Calculated properties

According to MACE-MPA-0 (machine-learned potential), Nb2MoSi6 in C222 (-2.25% biaxial strain in the (001) plane) has an atomic volume of 13.8 Å³ per atom.
When HfO2 (P21/c) is measured, the formation enthalpy is -1144.7 kJ/mol (monoclinic, 298 K). According to PBEsol, monoclinic HfO2 (remark: doubtful: it includes the strain energy of another functional's geometry) has a ΔHf of -3.56 eV/atom.
According to PBE, CdFe2O4 in I41/amd (+1% biaxial strain in the (001) plane) has a magnetization M of 0.00 μ_B/atom.
In experiments on GaP (zincblende, F-43m), the bulk modulus is 88.7 GPa. At the MACE-MPA-0 (machine-learned potential) level, GaP in P63/mmc shows a bulk modulus of 93 GPa.
According to vdW-DF-cx, Co5Pd3 in C2/m (-1.5% uniaxial strain along [010]) has a magnetization M of 1.21 μ_B/atom.
At the r2SCAN level, LiNiP2O7 in C2 (+0.8% biaxial strain in the (100) plane) shows an atomic volume of 10.1 Å³ per atom.
At the LDA level, WGeSi in Cmcm (+1.6% uniaxial strain along [100]) (remark: doubtful) shows a density of states within about 0.2 eV of the Fermi energy of 0.149 states/eV per atom.
According to PBE+D3(BJ), BiGaSe2Te in R3m has an atomic volume of 26.6 Å³ per atom.